* monoclinic Ni₆PdPt₃ (No. 6): EAM (force field) bulk modulus B 200 GPa